Calculations on a V_Ga–H complex near the a-HfO2/a-InGa3Zn2O8 interface (3.0 Å deep in a-InGa3Zn2O8, measured from interface 1) with TASK (remark: one site in one model; a metastable level in HSE06; the glass itself may hold the carrier; the passivant doesn't stay bonded at the defect; the defect moves or rebonds away from this site; includes a wider rearrangement of the stack; the same calculation in HSE06 missed its lab check) yield a (+3/+2) charge transition level above the VBM of amorphous InGa3Zn2O8 of 0.51 eV.
With TASK, we obtain for V_O near the a-Al2O3/a-InGa3Zn2O8 interface (2.0 Å deep in a-Al2O3, measured from interface 1) (remark: one site in one model; one charge is only metastable; includes a wider rearrangement of the stack; an unsure charge correction; a lower structure may be missing; the same calculation in HSE06 missed its lab check) a (+2/+1) charge transition level above the VBM of amorphous InGa3Zn2O8 of 3.30 eV.